Si dangling bond back-bonded to two O and one Ge near the SiO2/Ge(001) interface, within non-crystalline SiO2, 1.1 Å from interface no. 2 by HSE06 (remark: one site in one model; one charge is only metastable; this method missed its lab check) → transition level below conduction band of Ge (+1/-1) -0.41 eV, transition level above valence band of amorphous SiO2 (+1/-1) 4.80 eV, transition level below conduction band of amorphous SiO2 (+1/-1) 2.67 eV